Computed values

compound	case	theory	remark	result
F/Si(100)-(2×1) with F-Si-Si-F dimers	etch step (*Si)2(*SiF)CF + HF(g) → (*Si)(*SiF)CHF + *SiF (HF breaking the C-Si back bond; C in place of the reacting Si atom), 1.18 nm² surface cell	HSE06-D3(BJ)//r²SCAN+rVV10	not checked against measurements	adsorption energy before reaction (negative if bound) -0.30 eV; reaction energy (from the separated reactants to the product) -0.78 eV
OH-terminated α-cristobalite SiO2(101) with 4.9 OH nm⁻² as single silanols	reaction O-InMe2* + O → O-InMe(CH2)* + OH (hydrogen abstraction by a radical; following O-H* + InMe3 → O-InMe2* + CH4; the grafted In is bonded to one O and one OH of the surface), 1.63 nm² supercell	r²SCAN+rVV10	not checked against measurements; no other adsorption site was searched	adsorption energy before reaction (negative if bound) -0.44 eV